Relaxed structures from a DFT study of a neutral P atom on Si's site in clean Si(001)-2×1, strained by +1.5% in its plane

They can include metastable forms, forms that only their symmetry keeps from distorting, and reference structures, such as a clean host or a free molecule. Many lattices were held, and may come from another functional. Learned potentials proposed many of the starting structures, and made any amorphous part.

A slab (32 H, 1 P and 223 Si atoms, net moment 1 μB), relaxed in r2SCAN+rVV10 with the first 64 atoms held:
256
Lattice="15.6054 0 0 0 15.6054 0 0 0 30" pbc="T T F"
H 1.144 1.951 6
H 2.758 1.951 6
H 5.045 1.951 6
H 6.659 1.951 6
H 8.946 1.951 6
H 10.56 1.951 6
H 12.848 1.951 6
H 14.462 1.951 6
H 1.144 5.852 6
H 2.758 5.852 6
H 5.045 5.852 6
H 6.659 5.852 6
H 8.946 5.852 6
H 10.56 5.852 6
H 12.848 5.852 6
H 14.462 5.852 6
H 1.144 9.753 6
H 2.758 9.753 6
H 5.045 9.753 6
H 6.659 9.753 6
H 8.946 9.753 6
H 10.56 9.753 6
H 12.848 9.753 6
H 14.462 9.753 6
H 1.144 13.655 6
H 2.758 13.655 6
H 5.045 13.655 6
H 6.659 13.655 6
H 8.946 13.655 6
H 10.56 13.655 6
H 12.848 13.655 6
H 14.462 13.655 6
Si 0 1.951 6.955
Si 3.901 1.951 6.955
Si 7.803 1.951 6.955
Si 11.704 1.951 6.955
Si 0 5.852 6.955
Si 3.901 5.852 6.955
Si 7.803 5.852 6.955
Si 11.704 5.852 6.955
Si 0 9.753 6.955
Si 3.901 9.753 6.955
Si 7.803 9.753 6.955
Si 11.704 9.753 6.955
Si 0 13.655 6.955
Si 3.901 13.655 6.955
Si 7.803 13.655 6.955
Si 11.704 13.655 6.955
Si 0 0 8.3
Si 3.901 0 8.3
Si 7.803 0 8.3
Si 11.704 0 8.3
Si 0 3.901 8.3
Si 3.901 3.901 8.3
Si 7.803 3.901 8.3
Si 11.704 3.901 8.3
Si 0 7.803 8.3
Si 3.901 7.803 8.3
Si 7.803 7.803 8.3
Si 11.704 7.803 8.3
Si 0 11.704 8.3
Si 3.901 11.704 8.3
Si 7.803 11.704 8.3
Si 11.704 11.704 8.3
Si 1.95 -0.001 9.639
Si 5.852 -0.001 9.647
Si 9.754 -0.001 9.639
Si 13.655 -0.001 9.647
Si 1.95 3.901 9.639
Si 5.852 3.901 9.647
Si 9.753 3.9 9.639
Si 13.655 3.9 9.647
Si 1.951 7.802 9.639
Si 5.852 7.802 9.647
Si 9.754 7.802 9.639
Si 13.655 7.802 9.647
Si 1.95 11.704 9.639
Si 5.852 11.704 9.647
Si 9.753 11.704 9.639
Si 13.655 11.704 9.647
Si 1.949 1.95 10.979
Si 5.851 1.95 10.994
Si 9.753 1.949 10.979
Si 13.654 1.95 10.994
Si 1.949 5.851 10.978
Si 5.851 5.851 10.994
Si 9.753 5.851 10.978
Si 13.654 5.851 10.993
Si 1.949 9.753 10.978
Si 5.851 9.753 10.994
Si 9.753 9.753 10.978
Si 13.654 9.753 10.993
Si 1.948 13.654 10.979
Si 5.851 13.654 10.994
Si 9.754 13.654 10.979
Si 13.655 13.654 10.994
Si 0.007 1.949 12.33
Si 3.89 1.95 12.329
Si 7.811 1.948 12.329
Si 11.695 1.949 12.33
Si 7.811 5.85 12.329
Si 0.008 5.851 12.33
Si 3.891 5.851 12.329
Si 11.695 5.85 12.329
Si 0.007 9.753 12.33
Si 3.89 9.754 12.328
Si 7.811 9.753 12.328
Si 11.695 9.753 12.329
Si 0.007 13.654 12.333
Si 3.89 13.654 12.328
Si 7.811 13.654 12.329
Si 11.696 13.654 12.33
Si 0.006 0 13.677
Si 3.881 -0.001 13.671
Si 11.688 -0.001 13.674
Si 0.015 3.899 13.673
Si 3.89 3.9 13.673
Si 7.82 3.898 13.672
Si 11.695 3.9 13.674
Si 0.007 7.802 13.673
Si 3.882 7.803 13.67
Si 7.813 7.802 13.67
Si 11.688 7.802 13.671
Si 0.012 11.701 13.675
Si 3.888 11.705 13.673
Si 7.819 11.704 13.672
Si 11.694 11.703 13.674
Si 7.811 15.603 13.675
Si 1.945 0 15.046
Si 1.953 3.9 15.044
Si 5.856 3.897 14.986
Si 9.758 3.897 15.044
Si 13.659 3.899 14.992
Si 1.945 7.803 15.042
Si 5.846 7.803 14.982
Si 9.75 7.802 15.04
Si 13.648 7.801 14.99
Si 1.951 11.704 15.045
Si 5.854 11.706 14.986
Si 9.757 11.705 15.044
Si 13.656 11.7 14.995
Si 5.843 15.602 14.987
Si 9.75 15.602 15.044
Si 13.647 15.603 14.995
Si 5.848 1.946 16.319
Si 13.653 1.95 16.327
Si 5.854 5.852 16.311
Si 13.654 5.851 16.322
Si 13.651 9.748 16.328
Si 5.852 9.754 16.314
Si 5.846 13.655 16.322
Si 13.648 13.651 16.327
Si 9.755 1.947 16.398
Si 1.949 1.951 16.401
Si 1.949 5.852 16.395
Si 9.756 5.852 16.392
Si 1.948 9.753 16.397
Si 9.755 9.752 16.394
Si 1.942 13.655 16.399
Si 9.752 13.653 16.401
Si 7.76 1.941 17.695
Si 11.743 1.946 17.709
Si 15.565 1.949 17.707
Si 3.941 1.952 17.706
Si 3.945 5.853 17.691
Si 7.763 5.855 17.691
Si 11.743 5.851 17.702
Si 15.565 5.852 17.703
Si 3.944 9.757 17.695
Si 7.763 9.758 17.691
Si 11.738 9.751 17.709
Si 15.565 9.753 17.705
Si 3.932 13.657 17.701
Si 7.758 13.655 17.701
Si 11.74 13.651 17.712
Si 15.558 13.654 17.708
Si 3.962 0 19.047
Si 3.941 3.913 19.043
Si 7.736 3.899 19.021
Si 11.744 3.903 19.045
Si 15.537 3.903 19.045
Si 3.979 7.802 19.029
Si 7.771 7.807 19.03
Si 15.572 7.801 19.049
Si 3.927 11.705 19.04
Si 7.727 11.702 19.038
Si 15.521 11.702 19.05
Si 7.768 15.602 19.048
Si 15.561 -0.001 19.052
Si 11.771 7.796 19.051
Si 11.728 11.698 19.056
Si 11.775 15.602 19.056
Si 1.963 0.001 20.279
Si 1.934 3.914 20.272
Si 9.724 3.866 20.258
Si 1.989 7.805 20.261
Si 9.763 7.807 20.278
Si 1.919 11.699 20.269
Si 9.715 11.703 20.278
Si 9.774 15.592 20.281
Si 5.848 3.899 20.484
Si 13.634 3.898 20.5
Si 5.884 7.826 20.481
Si 13.678 7.802 20.502
Si 5.82 11.709 20.486
Si 13.619 11.695 20.512
Si 5.868 15.603 20.493
Si 13.675 15.602 20.519
Si 9.781 5.822 21.533
Si 9.754 1.934 21.587
Si 1.924 1.957 21.578
Si 1.984 5.863 21.579
Si 1.944 9.749 21.574
Si 9.735 9.754 21.591
Si 9.741 13.646 21.591
Si 1.916 13.653 21.583
Si 5.876 5.869 21.849
Si 5.871 1.953 21.869
Si 13.645 1.96 21.899
Si 13.665 5.849 21.877
Si 13.637 9.742 21.9
Si 5.826 9.765 21.877
Si 13.635 13.642 21.901
Si 5.868 13.652 21.88
P 7.969 5.814 22.981
Si 11.579 1.846 23.114
Si 3.799 1.938 23.06
Si 0.111 2.068 23.103
Si 7.917 2.08 23.093
Si 0.134 5.77 23.103
Si 11.586 5.919 23.084
Si 3.825 5.98 23.137
Si 3.773 9.637 23.111
Si 11.562 9.652 23.115
Si 0.109 9.833 23.106
Si 7.875 9.881 23.095
Si 0.101 13.546 23.104
Si 7.917 13.573 23.117
Si 3.792 13.673 23.066
Si 11.57 13.743 23.116
Si 8.805 7.834 23.681
Si 8.789 0.032 23.807
Si 10.711 3.892 23.801
Si 2.89 3.954 23.822
Si 1.019 7.804 23.83
Si 2.865 11.661 23.824
Si 10.688 11.7 23.815
Si 0.788 0.004 23.97
Si 3.069 0.005 24.174
Si 0.674 3.922 24.503
Si 8.443 3.991 24.479
Si 10.982 7.761 24.487
Si 0.651 11.688 24.498
Si 8.466 11.708 24.523
Si 11.007 15.602 24.513
Si 3.248 7.813 24.554

A slab (32 H, 1 P and 223 Si atoms, net moment 1 μB), relaxed in r2SCAN+rVV10 with the first 64 atoms held:
256
Lattice="15.6054 0 0 0 15.6054 0 0 0 30" pbc="T T F"
H 1.144 1.951 6
H 2.758 1.951 6
H 5.045 1.951 6
H 6.659 1.951 6
H 8.946 1.951 6
H 10.56 1.951 6
H 12.848 1.951 6
H 14.462 1.951 6
H 1.144 5.852 6
H 2.758 5.852 6
H 5.045 5.852 6
H 6.659 5.852 6
H 8.946 5.852 6
H 10.56 5.852 6
H 12.848 5.852 6
H 14.462 5.852 6
H 1.144 9.753 6
H 2.758 9.753 6
H 5.045 9.753 6
H 6.659 9.753 6
H 8.946 9.753 6
H 10.56 9.753 6
H 12.848 9.753 6
H 14.462 9.753 6
H 1.144 13.655 6
H 2.758 13.655 6
H 5.045 13.655 6
H 6.659 13.655 6
H 8.946 13.655 6
H 10.56 13.655 6
H 12.848 13.655 6
H 14.462 13.655 6
Si 0 1.951 6.955
Si 3.901 1.951 6.955
Si 7.803 1.951 6.955
Si 11.704 1.951 6.955
Si 0 5.852 6.955
Si 3.901 5.852 6.955
Si 7.803 5.852 6.955
Si 11.704 5.852 6.955
Si 0 9.753 6.955
Si 3.901 9.753 6.955
Si 7.803 9.753 6.955
Si 11.704 9.753 6.955
Si 0 13.655 6.955
Si 3.901 13.655 6.955
Si 7.803 13.655 6.955
Si 11.704 13.655 6.955
Si 0 0 8.3
Si 3.901 0 8.3
Si 7.803 0 8.3
Si 11.704 0 8.3
Si 0 3.901 8.3
Si 3.901 3.901 8.3
Si 7.803 3.901 8.3
Si 11.704 3.901 8.3
Si 0 7.803 8.3
Si 3.901 7.803 8.3
Si 7.803 7.803 8.3
Si 11.704 7.803 8.3
Si 0 11.704 8.3
Si 3.901 11.704 8.3
Si 7.803 11.704 8.3
Si 11.704 11.704 8.3
Si 1.95 0 9.64
Si 5.852 -0.001 9.647
Si 9.754 -0.001 9.639
Si 13.655 -0.001 9.647
Si 1.95 3.901 9.639
Si 5.852 3.901 9.647
Si 9.753 3.901 9.639
Si 13.655 3.901 9.647
Si 1.951 7.803 9.639
Si 5.852 7.802 9.647
Si 9.754 7.802 9.639
Si 13.655 7.802 9.647
Si 1.95 11.704 9.639
Si 5.852 11.703 9.647
Si 9.753 11.704 9.639
Si 13.655 11.704 9.647
Si 1.949 1.95 10.98
Si 5.852 1.949 10.994
Si 9.754 1.95 10.979
Si 13.655 1.95 10.994
Si 1.95 5.852 10.98
Si 5.852 5.851 10.995
Si 9.754 5.851 10.979
Si 13.655 5.851 10.994
Si 1.949 9.753 10.98
Si 5.851 9.753 10.994
Si 9.754 9.753 10.979
Si 13.655 9.753 10.994
Si 1.948 13.654 10.98
Si 5.851 13.654 10.995
Si 9.754 13.654 10.979
Si 13.655 13.654 10.994
Si 0.008 1.948 12.332
Si 3.892 1.949 12.33
Si 7.812 1.947 12.329
Si 11.696 1.95 12.33
Si 0.008 5.851 12.332
Si 3.892 5.851 12.33
Si 7.813 5.851 12.329
Si 11.696 5.851 12.33
Si 0.007 9.752 12.332
Si 3.891 9.753 12.33
Si 7.812 9.752 12.329
Si 11.695 9.753 12.33
Si 0.007 13.653 12.334
Si 3.89 13.653 12.329
Si 7.812 13.653 12.329
Si 11.696 13.653 12.33
Si 0.007 -0.002 13.678
Si 11.688 -0.001 13.673
Si 0.016 3.899 13.675
Si 3.892 3.899 13.674
Si 7.822 3.899 13.671
Si 11.697 3.9 13.674
Si 0.008 7.802 13.677
Si 3.883 7.802 13.673
Si 7.813 7.801 13.674
Si 11.688 7.802 13.673
Si 0.012 11.701 13.678
Si 3.888 11.703 13.674
Si 7.82 11.703 13.672
Si 11.695 11.703 13.674
Si 3.883 15.603 13.673
Si 7.813 15.602 13.675
Si 1.946 -0.001 15.048
Si 1.955 3.899 15.046
Si 5.86 3.897 14.986
Si 9.76 3.897 15.044
Si 13.66 3.899 14.994
Si 1.946 7.803 15.047
Si 5.847 7.802 14.987
Si 9.751 7.802 15.045
Si 13.648 7.801 14.992
Si 1.951 11.703 15.047
Si 5.856 11.704 14.985
Si 9.759 11.704 15.045
Si 13.655 11.7 14.997
Si 5.845 15.6 14.987
Si 9.752 15.601 15.045
Si 13.647 15.602 14.994
Si 5.854 1.946 16.317
Si 13.657 1.948 16.327
Si 5.854 5.849 16.315
Si 13.655 5.851 16.324
Si 13.649 9.748 16.331
Si 5.85 9.755 16.317
Si 5.851 13.651 16.321
Si 13.648 13.652 16.329
Si 1.954 1.95 16.403
Si 9.76 1.946 16.397
Si 9.757 5.85 16.397
Si 1.95 5.851 16.399
Si 1.947 9.753 16.402
Si 9.755 9.754 16.398
Si 1.944 13.653 16.402
Si 9.754 13.652 16.402
Si 7.766 1.938 17.694
Si 11.747 1.945 17.709
Si 15.568 1.947 17.708
Si 3.948 1.952 17.704
Si 11.745 5.849 17.707
Si 3.945 5.851 17.697
Si 7.764 5.851 17.696
Si 15.565 5.852 17.706
Si 11.738 9.75 17.716
Si 3.943 9.76 17.701
Si 7.762 9.762 17.695
Si 15.562 9.751 17.709
Si 11.74 13.65 17.716
Si 3.938 13.654 17.699
Si 7.761 13.655 17.702
Si 15.558 13.655 17.709
Si 3.942 3.907 19.047
Si 7.733 3.893 19.026
Si 11.748 3.899 19.049
Si 15.535 3.901 19.045
Si 3.979 7.803 19.032
Si 7.771 7.809 19.028
Si 3.926 11.709 19.048
Si 7.721 11.707 19.046
Si 15.515 11.703 19.049
Si 3.982 15.603 19.039
Si 7.772 15.602 19.049
Si 11.776 7.795 19.058
Si 15.573 7.8 19.053
Si 11.729 11.698 19.064
Si 11.779 15.602 19.058
Si 15.57 15.603 19.055
Si 1.93 3.903 20.268
Si 9.726 3.862 20.258
Si 1.989 7.804 20.264
Si 9.763 7.808 20.279
Si 1.91 11.707 20.266
Si 9.712 11.703 20.282
Si 1.985 15.603 20.263
Si 9.779 15.59 20.283
Si 5.846 3.886 20.496
Si 13.639 3.892 20.505
Si 5.886 7.829 20.481
Si 13.683 7.801 20.514
Si 5.816 11.72 20.501
Si 13.621 11.699 20.521
Si 5.878 15.601 20.499
Si 13.681 15.601 20.52
Si 9.784 5.82 21.529
Si 1.96 1.949 21.573
Si 9.756 1.932 21.59
Si 1.99 5.856 21.579
Si 1.945 9.754 21.575
Si 9.736 9.752 21.595
Si 9.745 13.646 21.596
Si 1.949 13.656 21.581
Si 5.878 5.869 21.844
Si 5.856 1.94 21.889
Si 13.658 1.952 21.905
Si 13.673 5.842 21.885
Si 13.648 9.746 21.911
Si 5.827 9.768 21.879
Si 13.648 13.649 21.911
Si 5.852 13.663 21.902
P 7.97 5.815 22.976
Si 3.79 1.841 23.104
Si 11.586 1.845 23.115
Si 0.132 2.052 23.108
Si 7.915 2.076 23.095
Si 0.146 5.753 23.108
Si 11.588 5.911 23.081
Si 3.829 5.962 23.133
Si 3.772 9.657 23.108
Si 11.567 9.65 23.116
Si 0.12 9.852 23.121
Si 7.874 9.883 23.102
Si 0.118 13.551 23.119
Si 7.917 13.578 23.12
Si 11.576 13.745 23.122
Si 3.781 13.762 23.114
Si 8.804 7.834 23.682
Si 8.796 0.035 23.814
Si 2.938 3.901 23.83
Si 10.71 3.888 23.812
Si 1.015 7.804 23.845
Si 2.904 11.711 23.841
Si 10.695 11.7 23.826
Si 1.002 15.602 23.841
Si 3.227 0.002 24.525
Si 11.015 -0.001 24.518
Si 0.714 3.903 24.507
Si 8.436 3.992 24.483
Si 3.246 7.814 24.534
Si 10.982 7.755 24.48
Si 0.68 11.703 24.526
Si 8.47 11.712 24.525

A slab (32 H, 1 P and 223 Si atoms, net moment 1 μB), relaxed in r2SCAN+rVV10 with the first 64 atoms held:
256
Lattice="15.6054 0 0 0 15.6054 0 0 0 30" pbc="T T F"
H 1.144 1.951 6
H 2.758 1.951 6
H 5.045 1.951 6
H 6.659 1.951 6
H 8.946 1.951 6
H 10.56 1.951 6
H 12.848 1.951 6
H 14.462 1.951 6
H 1.144 5.852 6
H 2.758 5.852 6
H 5.045 5.852 6
H 6.659 5.852 6
H 8.946 5.852 6
H 10.56 5.852 6
H 12.848 5.852 6
H 14.462 5.852 6
H 1.144 9.753 6
H 2.758 9.753 6
H 5.045 9.753 6
H 6.659 9.753 6
H 8.946 9.753 6
H 10.56 9.753 6
H 12.848 9.753 6
H 14.462 9.753 6
H 1.144 13.655 6
H 2.758 13.655 6
H 5.045 13.655 6
H 6.659 13.655 6
H 8.946 13.655 6
H 10.56 13.655 6
H 12.848 13.655 6
H 14.462 13.655 6
Si 0 1.951 6.955
Si 3.901 1.951 6.955
Si 7.803 1.951 6.955
Si 11.704 1.951 6.955
Si 0 5.852 6.955
Si 3.901 5.852 6.955
Si 7.803 5.852 6.955
Si 11.704 5.852 6.955
Si 0 9.753 6.955
Si 3.901 9.753 6.955
Si 7.803 9.753 6.955
Si 11.704 9.753 6.955
Si 0 13.655 6.955
Si 3.901 13.655 6.955
Si 7.803 13.655 6.955
Si 11.704 13.655 6.955
Si 0 0 8.3
Si 3.901 0 8.3
Si 7.803 0 8.3
Si 11.704 0 8.3
Si 0 3.901 8.3
Si 3.901 3.901 8.3
Si 7.803 3.901 8.3
Si 11.704 3.901 8.3
Si 0 7.803 8.3
Si 3.901 7.803 8.3
Si 7.803 7.803 8.3
Si 11.704 7.803 8.3
Si 0 11.704 8.3
Si 3.901 11.704 8.3
Si 7.803 11.704 8.3
Si 11.704 11.704 8.3
Si 1.951 0 9.638
Si 5.852 -0.001 9.648
Si 9.754 0 9.638
Si 13.655 -0.001 9.648
Si 1.95 3.901 9.638
Si 5.852 3.901 9.647
Si 9.753 3.901 9.638
Si 13.655 3.901 9.647
Si 1.951 7.803 9.638
Si 5.852 7.803 9.648
Si 9.754 7.803 9.638
Si 13.655 7.803 9.647
Si 1.95 11.704 9.638
Si 5.852 11.705 9.648
Si 9.753 11.704 9.639
Si 13.655 11.705 9.648
Si 5.853 1.95 10.994
Si 9.755 1.95 10.978
Si 13.656 1.95 10.994
Si 1.951 1.95 10.978
Si 1.95 5.852 10.977
Si 5.852 5.852 10.994
Si 9.754 5.852 10.977
Si 13.655 5.852 10.994
Si 1.949 9.754 10.978
Si 5.851 9.754 10.995
Si 9.753 9.754 10.978
Si 13.654 9.754 10.994
Si 1.951 13.655 10.978
Si 5.852 13.655 10.996
Si 9.754 13.655 10.978
Si 13.655 13.655 10.998
Si 0.011 1.949 12.329
Si 7.814 1.949 12.329
Si 3.892 1.95 12.329
Si 11.696 1.95 12.329
Si 0.01 5.852 12.329
Si 3.891 5.852 12.328
Si 7.813 5.852 12.329
Si 11.695 5.852 12.329
Si 0.008 9.754 12.329
Si 3.89 9.755 12.329
Si 7.812 9.753 12.329
Si 11.694 9.755 12.33
Si 0.012 13.655 12.332
Si 3.891 13.654 12.33
Si 7.813 13.655 12.33
Si 11.693 13.654 12.332
Si 0.012 0.001 13.677
Si 3.883 0 13.673
Si 7.814 -0.001 13.675
Si 11.687 0.001 13.674
Si 0.018 3.9 13.671
Si 3.892 3.901 13.672
Si 7.824 3.9 13.67
Si 11.697 3.901 13.672
Si 0.008 7.804 13.672
Si 3.881 7.804 13.67
Si 7.813 7.803 13.673
Si 11.687 7.804 13.671
Si 0.018 11.703 13.675
Si 3.89 11.705 13.676
Si 7.821 11.703 13.673
Si 11.693 11.703 13.677
Si 9.75 0.001 15.05
Si 1.955 3.9 15.044
Si 5.86 3.899 14.982
Si 9.761 3.9 15.043
Si 13.662 3.9 14.987
Si 1.944 7.805 15.044
Si 5.844 7.805 14.983
Si 9.75 7.804 15.045
Si 13.649 7.804 14.988
Si 5.858 11.705 14.986
Si 13.66 11.706 14.989
Si 5.846 15.603 14.986
Si 13.65 15.604 14.988
Si 1.949 0.002 15.05
Si 1.955 11.703 15.05
Si 9.756 11.702 15.05
Si 13.657 1.949 16.317
Si 5.853 1.95 16.316
Si 5.852 5.852 16.309
Si 13.655 5.852 16.317
Si 5.852 9.753 16.317
Si 13.654 9.756 16.318
Si 5.853 13.654 16.319
Si 13.655 13.655 16.323
Si 1.952 1.955 16.406
Si 9.756 1.954 16.405
Si 1.943 5.852 16.395
Si 9.761 5.851 16.394
Si 1.949 9.75 16.405
Si 9.753 9.749 16.406
Si 1.946 13.655 16.403
Si 9.759 13.654 16.403
Si 7.756 1.947 17.703
Si 11.752 1.948 17.703
Si 15.562 1.947 17.705
Si 3.952 1.951 17.705
Si 3.942 5.85 17.687
Si 7.763 5.854 17.686
Si 11.75 5.852 17.703
Si 15.56 5.852 17.704
Si 3.949 9.758 17.704
Si 7.754 9.753 17.706
Si 11.749 9.758 17.705
Si 15.558 9.756 17.704
Si 3.942 13.654 17.699
Si 7.763 13.656 17.699
Si 11.751 13.653 17.71
Si 15.56 13.657 17.71
Si 11.791 0.001 19.049
Si 3.925 3.914 19.043
Si 7.737 3.913 19.033
Si 11.753 3.899 19.041
Si 15.522 3.898 19.042
Si 3.969 7.792 19.033
Si 7.781 7.79 19.043
Si 11.79 7.806 19.041
Si 15.558 7.805 19.042
Si 3.929 11.707 19.048
Si 7.725 11.707 19.041
Si 3.979 15.603 19.041
Si 7.777 15.603 19.047
Si 15.569 0.002 19.058
Si 11.742 11.703 19.057
Si 15.52 11.704 19.05
Si 9.736 3.885 20.247
Si 1.97 7.819 20.247
Si 1.983 -0.001 20.267
Si 1.916 3.892 20.263
Si 9.791 7.813 20.263
Si 1.915 11.71 20.269
Si 9.722 11.707 20.267
Si 9.791 15.6 20.268
Si 5.881 0.001 20.492
Si 13.682 0.004 20.525
Si 5.829 3.9 20.49
Si 13.631 3.9 20.515
Si 5.878 7.805 20.49
Si 13.679 7.804 20.516
Si 5.824 11.704 20.493
Si 13.628 11.701 20.524
Si 9.753 5.842 21.527
Si 1.955 5.863 21.527
Si 1.961 1.947 21.581
Si 9.755 1.947 21.569
Si 1.95 9.757 21.57
Si 9.747 9.758 21.58
Si 1.953 13.658 21.582
Si 9.754 13.653 21.582
P 5.853 5.853 21.845
Si 5.858 1.948 21.898
Si 13.656 1.96 21.917
Si 13.655 5.852 21.901
Si 13.655 9.745 21.917
Si 5.848 9.756 21.899
Si 5.853 13.655 21.896
Si 13.656 13.655 21.909
Si 7.92 5.753 23.042
Si 3.787 5.953 23.045
Si 3.799 1.82 23.105
Si 11.57 1.862 23.12
Si 7.924 2.048 23.089
Si 0.138 2.05 23.117
Si 0.149 5.768 23.094
Si 11.557 5.938 23.096
Si 3.78 9.655 23.091
Si 11.569 9.654 23.117
Si 0.135 9.845 23.119
Si 7.91 9.886 23.103
Si 0.125 13.558 23.116
Si 7.921 13.561 23.106
Si 3.786 13.75 23.106
Si 11.582 13.752 23.116
Si 8.791 0.003 23.829
Si 2.969 3.882 23.791
Si 10.652 3.906 23.815
Si 1.05 7.8 23.814
Si 8.741 7.824 23.787
Si 2.915 11.702 23.827
Si 10.699 11.707 23.836
Si 1.009 15.603 23.834
Si 11.014 0.003 24.513
Si 0.748 3.92 24.487
Si 8.399 3.912 24.506
Si 3.301 7.793 24.508
Si 10.961 7.785 24.492
Si 0.692 11.702 24.515
Si 8.469 11.719 24.528
Si 3.238 15.592 24.529
